LiMnRuBr6 (space group P312) / r2SCAN+U+rVV10 / volume: 25.5 Å³ per atom
GdMg3Rh3 (space group No. 161) / DFT (PBE) / density: 6.96 g/cm³ / energy above competing phases: 199 meV/atom / cohesive energy: 3.96 eV/atom / states at Fermi level: 0.48 per eV per atom
Gd2CBr (space group No. 194) / r2SCAN+rVV10 / formation energy: -1.15 eV per atom
CaPt3S4 (space group Pm-3n) / r2SCAN meta-GGA / bulk modulus: 130 GPa
CsCrF4 (space group No. 189) / r2SCAN+rVV10 / shear modulus: 24 GPa / Young's modulus: 60 GPa
(C3N3Cl3)(Cl2)3 (space group No. 146) / PBE+D3 / formation energy: -0.07 eV per atom
Li4CoRuO6 (space group C2) / r2SCAN meta-GGA / formation energy: -1.79 eV per atom
AlBS3 (space group No. 15) / HSEsol / calculated band gap: 1.82 eV
Li4NiFeO6 (space group C2) / r2SCAN+U / volume: 8.0 Å³ per atom
NaReO4 (sodium perrhenate) (space group No. 141) / HSE06 hybrid DFT / calculated band gap: 5.56 eV
Mg(N3)2 (space group Ama2), start: r²SCAN / G₀W₀@r2SCAN / least direct gap by G0W0 from r2SCAN: 8.45 eV / excess of the least direct gap over the band gap by G0W0 from r2SCAN: 0.04 eV
Mg7Al2O10 (space group No. 10) / r2SCANh / formation energy: -3.06 eV per atom
MgMnV2O6 (space group No. 1) / r2SCAN meta-GGA / largest atomic moment: 3.83 μB / magnetisation: 0.81 T / lead of parallel spins over the best other order: 3.6 meV per magnetic atom
Ni4GeAs3 (space group No. 194) / r2SCAN meta-GGA / formation energy: -0.28 eV per atom
Na2AgLuCl6 (space group No. 14) / r2SCAN meta-GGA / magnetic moment: 0.00 μB per atom
Na2WF8 (space group No. 97), spin-restricted / r2SCAN meta-GGA / volume: 16.9 Å³ per atom